First-principles data

Sr3AlAs3 (space group Cmce), p-type transport by r2SCAN + spin-orbit coupling (remark: The undoped crystal's own electrons and holes change the coefficient by 10 μV/K or more up to 10¹⁸ per cm³ at 900 K, and the second set's often at heavier doping and lower temperature too. Those values hang on the gap, and on giving electrons and holes the same relaxation time. r2SCAN usually makes a gap too narrow. HSE06 gives these bands a gap of 1.52 eV) → maximum S²σ/τ at 300 K 6.2 ×10¹⁰ W/(m K² s), maximum S²σ/τ at 600 K 15 ×10¹⁰ W/(m K² s), maximum S²σ/τ at 900 K 20 ×10¹⁰ W/(m K² s)
Ruddlesden-Popper Sr2HfO4 (space group I4/mmm), electrons by r2SCAN + spin-orbit coupling → maximum S²σ/τ at 300 K 8.6 ×10¹⁰ W/(m K² s), maximum S²σ/τ at 600 K 18 ×10¹⁰ W/(m K² s), maximum S²σ/τ at 900 K 28 ×10¹⁰ W/(m K² s)
hexagonal perovskite Ba5Ta4O15, n-type carriers by r2SCAN + spin-orbit coupling → peak relaxation-time-normalized power factor at 300 K with S at least 100 μV K⁻¹ in absolute value 4.3 ×10¹⁰ W/(m K² s)
DyAsO4 (space group I41/amd), holes by r2SCAN + spin-orbit coupling → maximum S²σ/τ at 300 K 29 ×10¹⁰ W/(m K² s), maximum S²σ/τ at 600 K 52 ×10¹⁰ W/(m K² s), maximum S²σ/τ at 900 K 60 ×10¹⁰ W/(m K² s)
AgBiSeS (space group P6_3mc), p-type transport by HSE06 + spin-orbit coupling → maximum S²σ/τ at 300 K 33 ×10¹⁰ W/(m K² s), maximum S²σ/τ at 600 K 70 ×10¹⁰ W/(m K² s), maximum S²σ/τ at 900 K 91 ×10¹⁰ W/(m K² s)
HgInAsSe (space group R3m), holes by r2SCAN + spin-orbit coupling (remark: The undoped crystal's own electrons and holes change the coefficient by 10 μV/K or more up to 10¹⁹ per cm³ at 300 K, up to 10¹⁹ at 600 K and up to 10²⁰ at 900 K, and the second set's often at heavier doping and lower temperature too. Those values, of which some even have their sign reversed, hang on the gap, and on giving electrons and holes the same relaxation time. r2SCAN can close a real gap) → maximum S²σ/τ at 300 K 7.1 ×10¹⁰ W/(m K² s), maximum S²σ/τ at 600 K 25 ×10¹⁰ W/(m K² s), maximum S²σ/τ at 900 K 49 ×10¹⁰ W/(m K² s)
BaAg2SnTeS3 (space group P1), electrons by r2SCAN + spin-orbit coupling (remark: The undoped crystal's own electrons and holes change the coefficient by 10 μV/K or more up to 10¹⁸ per cm³ at 900 K, and the second set's often at heavier doping and lower temperature too. Those values hang on the gap, and on giving electrons and holes the same relaxation time. r2SCAN usually makes a gap too narrow. HSE06 gives these bands a gap of 1.31 eV) → peak relaxation-time-normalized power factor at 300 K with S at least 100 μV K⁻¹ in absolute value 4.8 ×10¹⁰ W/(m K² s)
pyrite-type palladium diantimonide, p-type transport by r2SCAN + spin-orbit coupling (remark: The undoped crystal's own electrons and holes change the coefficient by 10 μV/K or more up to 10²¹ per cm³ at 300 K, up to 10²¹ at 600 K and up to 10²¹ at 900 K, and the second set's often at heavier doping and lower temperature too. Those values hang on the overlap, and on giving electrons and holes the same relaxation time. HSE06 gives these bands no gap) → maximum S²σ/τ at 300 K 6.9 ×10¹⁰ W/(m K² s), maximum S²σ/τ at 600 K 15 ×10¹⁰ W/(m K² s), maximum S²σ/τ at 900 K 15 ×10¹⁰ W/(m K² s)
niobium arsenide (space group I4_1md), n-type carriers by HSE06 + spin-orbit coupling → peak relaxation-time-normalized power factor at 600 K with S at least 100 μV K⁻¹ in absolute value 67 ×10¹⁰ W/(m K² s)
Ba6HfO8 (space group Fm-3m), n-type carriers by r2SCAN + spin-orbit coupling → maximum S²σ/τ at 300 K 8.2 ×10¹⁰ W/(m K² s), maximum S²σ/τ at 600 K 26 ×10¹⁰ W/(m K² s), maximum S²σ/τ at 900 K 49 ×10¹⁰ W/(m K² s)
CsSbF6 (space group R-3), electrons by r2SCAN + spin-orbit coupling → maximum S²σ/τ at 300 K 3.7 ×10¹⁰ W/(m K² s), maximum S²σ/τ at 600 K 9.6 ×10¹⁰ W/(m K² s), maximum S²σ/τ at 900 K 15 ×10¹⁰ W/(m K² s)
neighborite (sodium magnesium fluoride), p-type transport by r2SCAN + spin-orbit coupling (remark: The holes are so heavy that they may hop rather than move in bands, which the calculation assumes) → maximum S²σ/τ at 300 K 16 ×10¹⁰ W/(m K² s), maximum S²σ/τ at 600 K 16 ×10¹⁰ W/(m K² s), maximum S²σ/τ at 900 K 16 ×10¹⁰ W/(m K² s)
ZnInAlTe3Se (space group P1), n-type carriers by r2SCAN + spin-orbit coupling → maximum S²σ/τ at 300 K 7.3 ×10¹⁰ W/(m K² s), maximum S²σ/τ at 600 K 22 ×10¹⁰ W/(m K² s), maximum S²σ/τ at 900 K 38 ×10¹⁰ W/(m K² s)
orthorhombic silicon diselenide (space group Ibam), n-type carriers by r2SCAN + spin-orbit coupling → peak relaxation-time-normalized power factor at 900 K with S at least 100 μV K⁻¹ in absolute value 22 ×10¹⁰ W/(m K² s)
BaYGe4N7 (space group P6_3mc), n-type carriers by r2SCAN + spin-orbit coupling → maximum S²σ/τ at 300 K 2.1 ×10¹⁰ W/(m K² s), maximum S²σ/τ at 600 K 5.7 ×10¹⁰ W/(m K² s), maximum S²σ/τ at 900 K 10 ×10¹⁰ W/(m K² s)
BiAuOS (space group C2/m), n-type carriers by HSE06 + spin-orbit coupling → peak relaxation-time-normalized power factor at 300 K with S at least 100 μV K⁻¹ in absolute value 1.8 ×10¹⁰ W/(m K² s)